Calculated properties

| crystal | symmetry | system | theory | remark | result |
|---|---|---|---|---|---|
| amorphous Al$_2$O$_3$ with 7.2 OH/nm² | - | reaction [C4H9O3P]H* + Mo(NtBu)2(NMe2)2 → [C4H9O3P]Mo(NtBu)2(NMe2)* + HNMe2 (Mo(NtBu)2(NMe2)2 = bis(tert-butylimido)bis(dimethylamido)molybdenum) at a full inhibitor layer of butylphosphonic acid (bound by BuPO3H2 + OH* → PC4H10O3* + H2O; 5.4 per nm²), 1.11 nm² supercell, gas pressure 10 Pa | transition-state theory on rev-vdW-DF2//r²SCAN+rVV10 | not checked against measurements; crowded by its periodic images; one patch of a glass that a learned potential made; the reference layer relaxed to a lower form; the slab has a lower form; with estimated vibrations | activation energy of the reaction from the adsorbed state, from the local Arrhenius slope at 250 °C 1.13 eV; log10[k(250 °C)/s⁻¹] for the adsorbed precursor state reacting 1.6 |
| low-cristobalite SiO$_2$(101) (single-silanol coverage: 4.9 nm⁻²) | - | band of the C-C stretch of CH3 bonded to C (mixed with the rock of CH3 bonded to C; bend of CH bonded to two C and Ru; one mode per cell) at the reacting site after the step O-H* + Ru(EtCp)(dmpd) → O-Ru(EtCp)* + Hdmpd (dmpd = 2,4-dimethylpentadienyl), cell covering 1.6 square nanometres | PBEsol | such values missed their lab check in r2SCAN+rVV10; the product may have lower forms | harmonic vibrational frequency 961 1/cm |
| the gas-phase reaction MoOF4 + SiF(OSiH3)3 → Mo(OSi(OSiH3)3)F5 | - | second reactant: a molecular model of a fluoride; surface modeled: silica | ωB97X-D3(BJ) | - | Si···F distance for the cleaved bond in the product 3.50 Å; Mayer bond order (MBO) of the cleaved Si–F bond in the product 0.00; new Mo–F bond length in the product 1.84 Å; BO_Mayer(Mo–F) of the new bond in the product 0.92; new Si–O bond length in the product 1.68 Å; BO_Mayer(Si–O) of the new bond in the product 0.89 |
| SiHF adsorbed on Rh(211) | - | - | RPBE//rev-vdW-DF2 | the same calculation in rev-vdW-DF2 missed its lab check; some starts fell apart, so it may be short-lived | reaction energy to form it from the gases HF, SiH$_4$ and H$_2$ -2.48 eV |
| decomposition of adsorbed CNH$_2$ to adsorbed NH$_2$ and adsorbed atomic carbon on Si-terminated NiSi$_2$(111) | - | - | harmonic transition-state theory on optB88-vdW//rev-vdW-DF2 | the same calculation in rev-vdW-DF2 missed its lab check on barriers | log10 of the rate constant of the forward reaction in s⁻¹ at 200 °C 3.7; log10 of the rate constant of the forward reaction in s⁻¹ at 300 °C 5.3; log10 of the rate constant of the forward reaction in s⁻¹ at 400 °C 6.5; 300 °C reverse rate constant per site at unit coverages, log10(k/s⁻¹) 2.7 |
| cubic diamond (carbon) | - | Os on a lattice site (Os$_\text{C}$), lowest-energy configuration for each charge state | HSE06 | - | Fermi level above E$_V$ at which the stable charge state changes between +1 and 0, for a hydrostatic volume change of -1.5% 0.404 eV; Fermi level above E$_V$ at which the stable charge state changes between +1 and 0, for a hydrostatic volume change of +1.5% 0.409 eV; charge transition level ε(+1/0) relative to the VBM at -2% biaxial strain in the (001) plane, most favorable defect orientation 0.406 eV; charge transition level ε(+1/0) relative to the VBM at +2% biaxial strain in the (001) plane, most favorable defect orientation 0.238 eV; defect level E(+1/0) − E$_v$ in the most stable orientation, uniaxially stressed along [110] to -1% strain 0.391 eV; defect level E(+1/0) − E$_v$ in the most stable orientation, uniaxially stressed along [110] to +1% strain 0.362 eV |
| titanium-doped HfO$_2$ in the polar Pca2_1 phase, Ti on 6.25% of cation sites | - | epitaxial constraint: polar phase (111), biaxial strain +1%, orientation of lowest energy for this phase, 1 SQS, Hf$_{30}$Ti$_2$O$_{64}$ | r²SCAN+rVV10 | - | cell volume divided by the number of cation sites 33.21 Å^3; σ$_∥$ (mean in-plane stress, tensile positive) 3.2 GPa |
| gas-phase dissociative ionization e⁻ + AlCl2(NMe2) → AlCl(NMe2)⁺ + Cl + 2 e⁻ | - | - | r²SCAN-D4//ωB97X-D3(BJ) | not checked against measurements | E$_{th}$ (thermochemical, 0 K) 12.25 eV |
| vacancy-compensated Zn-doped zinc-blende AlN (12.5% of cation sites substituted, 4.17% of N sites vacant) | - | no applied stress, one SQS realization with cell contents Al$_{42}$Zn$_6$N$_{46}$ | r²SCAN+rVV10 | not checked against measurements | a 4.406 Å |
| cubic elemental ruthenium | Fm$\bar{3}$m | - | PBEsol | - | lattice constant a 3.769 Å |
| isolated neutral P–Pt atom pair | - | lowest-lying state found, measured from the free-atom dissociation limit | scalar-relativistic ωB97M-V | not checked against measurements; lacks spin-orbit coupling, which matters here | interaction energy ΔE$_{int}$ at 1.6 Å 1.932 eV; interaction energy ΔE$_{int}$ at 1.8 Å -2.601 eV; interaction energy ΔE$_{int}$ at 2 Å -3.652 eV |
| amorphous indium zinc oxide with an atomic In:Zn ratio of 1:3 | - | Zn atom (neighbours O at 1.98, 1.99, 2.00 and 2.01 Å; nearest metal Zn at 2.81 Å), pristine, quenched model 4 | r2SCAN | not checked against measurements; a learned potential made the glass | Zn 1s XPS binding energy shift (initial-state approximation) referenced to the mean of all Zn sites in the defect-free film -0.27 eV |